{"compound": "a-Ga-Zn-O (cation ratio Ga:Zn = 5:1)", "system": "Ga atom (bonded to 5 O and 1 H; to 5 O without the defect; 1.97 Å from the defect) at interstitial H (charge -1; as H on metal; nearest metals Ga at 1.7 Å, Ga at 2.0 Å, Ga at 2.5 Å, Zn at 2.9 Å and Ga at 3.1 Å)", "method": "HSE06 on r2SCAN geometries", "remark": "such values missed their lab check; a learned potential made the glass; usually not the lowest form at this charge", "⁷¹Ga quadrupolar coupling constant C_Q [MHz]": 13.0}
{"compound": "a-InGaZnO₄ cooled at a rate of 270 × 10¹² K/s", "system": "Ga atom (bonded to 4 O; 3.97 Å from the defect) (the lower in coupling of 2 such) at interstitial H (charge -1; as H on metal; nearest metals Zn at 1.6 Å, In at 1.8 Å, Ga at 2.5 Å, Zn at 3.0 Å and In at 3.2 Å)", "method": "HSE06 on r2SCAN geometries", "remark": "such values missed their lab check; a learned potential made the glass; usually not the lowest form at this charge", "⁷¹Ga quadrupolar coupling constant C_Q [MHz]": -17.7}
{"compound": "In-Ga-Zn oxide (amorphous, 2:2:1 metal atomic ratio)", "system": "Ga atom (bonded to 4 O at 1.82 to 1.90 Å) (the lower in coupling of 2 such), quenched sample no. 4, free of defects", "method": "r²SCAN", "remark": "such values missed their lab check; a learned potential made the glass", "⁷¹Ga quadrupolar coupling constant C_Q [MHz]": -17.7, "electric field gradient asymmetry parameter": 0.83}
{"compound": "amorphous Ga2O3", "system": "Ga atom (bonded to 5 O; 3.89 Å from the defect) at an O vacancy holding one H (charge +1; as H on metal; the missing O was bonded to 3 Ga; nearest metals Ga at 1.8 Å, Ga at 1.9 Å, Ga at 2.4 Å, Ga at 3.3 Å and Ga at 3.6 Å)", "method": "r²SCAN", "remark": "such values missed their lab check; a learned potential made the glass", "⁷¹Ga quadrupolar coupling constant C_Q [MHz]": -17.4, "electric field gradient asymmetry parameter": 0.79}
{"compound": "amorphous In-Ga-Zn oxide (In:Ga:Zn = 3:2:1)", "system": "Ga atom (bonded to 4 O; 2.88 Å from the defect) at an O vacancy holding two H (charge +2; as one H on metal and a hydroxyl; the missing O was bonded to 2 In and 1 Zn; nearest metals In at 1.9 Å, Zn at 2.3 Å, In at 2.6 Å, Ga at 2.9 Å and Ga at 3.3 Å)", "method": "r²SCAN", "remark": "such values missed their lab check; a learned potential made the glass", "⁷¹Ga quadrupolar coupling constant C_Q [MHz]": -14.2, "electric field gradient asymmetry parameter": 0.40}
{"compound": "amorphous In-Ga oxide (In:Ga = 1:2)", "system": "Ga atom (bonded to 5 O; 3.43 Å from the defect) at an O vacancy (charge 0; the missing O was bonded to 1 In and 2 Ga; nearest metals Ga at 1.4 Å, Ga at 2.0 Å, In at 2.1 Å, Ga at 3.4 Å and Ga at 3.4 Å)", "method": "LAK on r2SCAN geometries", "remark": "such values missed their lab check; a learned potential made the glass", "⁷¹Ga quadrupolar coupling constant C_Q [MHz]": -23.2}
{"compound": "a-In-Ga-O (cation ratio In:Ga = 1:1)", "system": "Ga atom (bonded to 5 O at 1.82 to 2.31 Å), quenched sample no. 2, free of defects", "method": "LAK on r2SCAN geometries", "remark": "such values missed their lab check; a learned potential made the glass", "⁷¹Ga quadrupolar coupling constant C_Q [MHz]": -24.6}
{"compound": "a-Ga-Zn-O (cation ratio Ga:Zn = 1:1)", "system": "Ga atom (bonded to 4 O; 3.00 Å from the defect) at an O vacancy holding two H (charge +2; as one H on metal and a hydroxyl; the missing O was bonded to 2 Ga and 2 Zn; nearest metals Ga at 1.8 Å, Zn at 2.6 Å, Zn at 2.9 Å, Ga at 3.0 Å and Zn at 3.1 Å)", "method": "HSE06 on r2SCAN geometries", "remark": "such values missed their lab check; a learned potential made the glass", "⁷¹Ga quadrupolar coupling constant C_Q [MHz]": -26.5}
{"compound": "In-Ga-Zn oxide (amorphous, 1:1:2 metal atomic ratio)", "system": "Ga atom (bonded to 4 O; 3.99 Å from the defect) at an O vacancy (charge 0; the missing O was bonded to 1 In and 2 Zn; nearest metals In at 1.8 Å, Zn at 1.8 Å, Zn at 2.2 Å, Zn at 2.8 Å and In at 3.4 Å)", "method": "LAK on r2SCAN geometries", "remark": "such values missed their lab check; a learned potential made the glass; the sign means little, as η is near 1", "⁷¹Ga quadrupolar coupling constant C_Q [MHz]": -13.7}
{"compound": "In-Ga-Zn oxide (amorphous, 3:1:2 metal atomic ratio)", "system": "Ga atom (bonded to 4 O; 3.51 Å from the defect) at interstitial H (charge +1; as a hydroxyl; nearest metals Ga at 2.7 Å, In at 2.8 Å, In at 2.8 Å, In at 2.8 Å and Zn at 2.9 Å)", "method": "HSE06 on r2SCAN geometries", "remark": "such values missed their lab check; a learned potential made the glass; includes a lasting rearrangement of the glass", "⁷¹Ga quadrupolar coupling constant C_Q [MHz]": 28.1}
{"compound": "In-Ga-Zn oxide (amorphous, 1:2:1 metal atomic ratio)", "system": "Ga atom (bonded to 5 O; 3.98 Å from the defect) at an O vacancy (charge +2; the missing O was bonded to 3 Ga; nearest metals Ga at 2.0 Å, Ga at 2.1 Å, Ga at 2.2 Å, Zn at 2.7 Å and Zn at 3.1 Å)", "method": "LAK on r2SCAN geometries", "remark": "such values missed their lab check; a learned potential made the glass; the sign means little, as η is near 1", "⁷¹Ga quadrupolar coupling constant C_Q [MHz]": 19.3}
{"compound": "a-Ga-Zn-O (cation ratio Ga:Zn = 2:1)", "system": "Ga atom (bonded to 4 O at 1.82 to 1.86 Å), quenched sample no. 2, free of defects", "method": "r2SCAN with semicore states", "remark": "such values missed their lab check; a learned potential made the glass", "⁷¹Ga quadrupolar coupling constant C_Q [MHz]": 8.2}